First-principles data

Crystal  Space group  Functional  Result
NbMoMn3P5  Pmn21  r2SCAN+rVV10  volume 13.5 Å³/atom
Hg₂Cd₃Se₅  No. 44  r2SCAN+rVV10  net moment 0.00 μB/atom
WFe3P2  Pmn21  r2SCAN  volume 11.6 Å³/atom
Zn₄CO  No. 4  r2SCAN  density 5.85 g/cm³; energy above competing phases 111 meV/atom; cohesive energy 3.16 eV/atom; states at Fermi level 0.19 per eV per atom